Computed values

A free-standing 0.71 nm thick (111) film of cubic Au (gold) in Fm-3m (3 atomic layers, with 6.8 H atoms/nm² adsorbed in an ordered layer on the top face) was studied in r2SCAN (remark: the adsorbed layer is unstable against desorbing as molecules), where its height of H above the film's highest atom equals 0.64 Å and its shortest distance from adsorbed H to Au equals 1.86 Å.